DFT results

Compound	Symmetry	Theory	Formation enthalpy [eV/atom]
MnNiSn intermetallic	F-43m, #216	MS-PBEl	-0.19